Simulation summary

According to r²SCAN, α-Ga2O3 (R-3c) with Ce on 3.12% of the Ga sites (1.3×10²¹ cm⁻³) (periodic array of neutral dopants, at the undoped r2SCAN lattice, no spin-orbit coupling) (remark: not checked against measurements; dopant states pin the Fermi level, so the carrier count is an estimate) has an E$_C$(doped) − E$_C$(undoped) with the host cores aligned of 0.129 eV, a spectral weight retained by the conduction band edge of 92 %, a fraction of the conduction band edge state on cerium of 0.7 % and a minority-minus-majority spin splitting of the conduction band minimum (CBM) of 0.005 eV.
According to r²SCAN on r²SCAN+rVV10 geometries, 2H-MoTe$_2$ (P63/mmc) with a substitutional Ti_Mo density of 5.4×10²⁰ cm⁻³ (4.17% of the Mo sublattice) (bulk layered crystal, periodic array of neutral dopants, at the undoped r2SCAN+rVV10 lattice, site symmetry mm2, no spin-orbit coupling) (remark: not checked against measurements; another form is close in energy, and other methods may prefer it; its carriers are neither clearly free nor bound) has an E$_C$(doped) − E$_C$(undoped) with the host cores aligned of 0.032 eV, a spectral weight retained by the conduction band edge of 94 %, a fraction of the conduction band edge state on titanium of 1.4 % and a minority-minus-majority spin splitting of the conduction band minimum (CBM) of 0.060 eV.
At the r²SCAN level, hexagonal SiC (4H, P6₃mc) with 3.0×10²¹ Be atoms/cm³ occupying 6.25% of the C positions (periodic array of neutral dopants, site beside 4 Si (quasi-cubic), at the undoped r2SCAN lattice, site symmetry 3m, no spin-orbit coupling) (remark: not checked against measurements; another form is close in energy, and other methods may prefer it) shows an E$_C$(doped) − E$_C$(undoped) with the host cores aligned of 0.210 eV, a spectral weight retained by the conduction band edge of 93 %, a fraction of the conduction band edge state on beryllium of 2.3 % and a minority-minus-majority spin splitting of the conduction band minimum (CBM) of 0.016 eV.
According to HSE06 on r²SCAN geometries, AlN:Te (P63mc, [Te] = 1.3×10²¹ cm⁻³, 2.78% of N sites) (periodic array of neutral dopants, at the undoped r2SCAN lattice, site symmetry m, no spin-orbit coupling) (remark: not checked against measurements) has an E$_C$(doped) − E$_C$(undoped) with the host cores aligned of -0.067 eV, a spectral weight retained by the conduction band edge of 66 %, a fraction of the conduction band edge state on tellurium of 0.9 % and a minority-minus-majority spin splitting of the conduction band minimum (CBM) of -0.112 eV.
According to HSE06 on r²SCAN geometries, Zn2SnO4 (P4122) with Mo on 12.5% of the Zn sites (3.1×10²¹ cm⁻³) (periodic array of neutral dopants, site beside 6 O, at the undoped r2SCAN lattice, no spin-orbit coupling) (remark: not checked against measurements) has an E$_C$(doped) − E$_C$(undoped) with the host cores aligned of -0.290 eV, a spectral weight retained by the conduction band edge of 97 % and a fraction of the conduction band edge state on molybdenum of 2.1 %.
According to TASK on r²SCAN geometries, AlAs:Si (F-43m, N_Si = 3.4×10²⁰ cm⁻³, 1.56% of As sites) (periodic array of neutral dopants, at the undoped r2SCAN lattice, no spin-orbit coupling) (remark: not checked against measurements; its carriers are neither clearly free nor bound) has an E$_C$(doped) − E$_C$(undoped) with the host cores aligned of 0.017 eV, a spectral weight retained by the conduction band edge of 100 % and a fraction of the conduction band edge state on silicon of 0.5 %.
According to LAK on r²SCAN geometries, InP:Sn (F-43m, N_Sn = 3.1×10²⁰ cm⁻³, 1.56% of P sites) (periodic array of neutral dopants, at the undoped r2SCAN+rVV10 lattice, no spin-orbit coupling) (remark: not checked against measurements; its carriers are neither clearly free nor bound) has an E$_C$(doped) − E$_C$(undoped) with the host cores aligned of 0.032 eV, a spectral weight retained by the conduction band edge of 97 %, a fraction of the conduction band edge state on tin of 0.3 % and a minority-minus-majority spin splitting of the conduction band minimum (CBM) of 0.006 eV.
According to r²SCAN, β-Ga$_2$O$_3$:I (C2/m) with [I] = 3.2×10²¹ cm⁻³ (5.56% of the O sites) (periodic array of neutral dopants, site beside 3 Ga (1 of them tetrahedral), at the undoped r2SCAN lattice, no spin-orbit coupling) (remark: not checked against measurements) has an E$_C$(doped) − E$_C$(undoped) with the host cores aligned of 0.026 eV, a spectral weight retained by the conduction band edge of 84 % and a fraction of the conduction band edge state on iodine of 2.5 %.
According to LAK on r²SCAN geometries, Ge (Fd-3m) doped with 0.781 at.% substitutional Cd (3.4×10²⁰ cm⁻³) (periodic array of neutral dopants, at the undoped r2SCAN lattice, no spin-orbit coupling, conduction band edge taken at L) (remark: not checked against measurements; its carriers are neither clearly free nor bound) has an E$_C$(doped) − E$_C$(undoped) with the host cores aligned of 0.034 eV, a spectral weight retained by the conduction band edge of 96 % and a fraction of the conduction band edge state on cadmium of 0.1 %.